{"compound": "clean (100) surface of TiN", "system": "(1,3-cyclohexadiene)(p-cymene)ruthenium adsorbed on a full inhibitor layer of acetylacetone (enol) (bound by Hacac → C5H7O2* + ½ H2; 3.4 per nm²), less one molecule per cell,, 1.78 nm² of surface per supercell", "method": "transition-state theory on r2SCAN+rVV10", "remark": "not checked against measurements; its electronic state is in doubt; with estimated vibrations", "common logarithm of k_des in s⁻¹ for the molecularly adsorbed species leaving intact at 150 °C": 12.6}